Simulation summary

We ran r2SCAN on Ru₂VCr₂N₅ in R3m, #160 (remark: doubtful) and found that its density of states within about 0.2 eV of the Fermi level is 0.568 states/eV per atom, its spin polarisation near the Fermi level is -20.58 % and its largest spin moment on one atom is 2.714 μB.
When MoNi₃Si₅ in P3m1, #156 is calculated with PBEsol, the density of states within about 0.2 eV of the Fermi level is 0.387 states/eV per atom.
We ran rVV10 on Ti₂Se₃ in R3̄m, #166 (-1% uniaxial strain along [11-20]) and found that its density of states within about 0.2 eV of the Fermi level is 1.115 states/eV per atom, its energy relative to the unstrained cell is 0.637 meV/atom and its uniaxial stress, positive in tension is -0.816 GPa.
We ran vdW-DF2 on Ag₃Ru₄ in R3̄m, #166 (+2% biaxial strain in the (0001) plane) and found that its density of states within about 0.2 eV of the Fermi level is 1.159 states/eV per atom, its energy relative to the unstrained cell is 13.16 meV/atom and its mean in-plane stress, positive in tension is 5.721 GPa.
We ran r2SCAN+SOC on MgLa2Zn3 in P4/mmm (+3% shear strain between [110] and [001]) and found that its density of states within about 0.2 eV of the Fermi level is 0.761 states/eV per atom, its energy relative to the unstrained cell is 1.951 meV/atom and its shear stress is 0.909 GPa.
We ran mBEEF on L12 TiPd3 in Pm-3m (+2.4% biaxial strain in the (111) plane, other dimensions held) (remark: doubtful: the average over energy may be far from the value at the Fermi level itself, and can even change the other way) and found that its density of states within about 0.2 eV of the Fermi level is 0.457 states/eV per atom and its mean Fermi velocity is 2.339 10⁵ m/s.
When Ta2SnS4Se2 in P3m1 (+2.4% biaxial strain in the (0001) plane, other dimensions held) is calculated with vdW-DF-cx, the density of states within about 0.2 eV of the Fermi level is 0.726 states/eV per atom.
We ran PBEsol on MgCu₂O₃ in Cmmm, #65 and found that its density of states within about 0.2 eV of the Fermi level is 0.366 states/eV per atom.